r²SCAN predicts that Ga on Si's site next to a vacancy of Si in diamond cubic Si (Fd-3m) (in its lowest form at each charge) has a ΔV_rel (q = +1, EF = EV) of -3.9 Å³, a trace of the relaxation volume tensor for q = +1, EF at the CBM of -6.7 Å³, a rate of change of the formation energy with equibiaxial tensile strain in (001), charge +1, Fermi level at the top of the valence band of 30 meV/%, a minimum ∂E_form/∂ε over orientations, uniaxial tension along [110] with lateral relaxation, charge state +1, Fermi level at Ev of 10 meV/% and a maximum strain derivative of the defect formation energy over orientations, uniaxial tension along [110], charge state +1, Fermi level at the VBM of 18 meV/%.